First-principles data

* LaYN$_2$ (lanthanum yttrium nitride) [P4/mmm]: PBEsol energy of mixing from LaN and YN in the Fm-3m structure 85.41 meV/atom
* La3YN4 [Pm-3m]: LDA (remark: doubtful: it includes the strain energy of another functional's geometry) energy of mixing from LaN and YN in the Fm-3m structure 72.87 meV/atom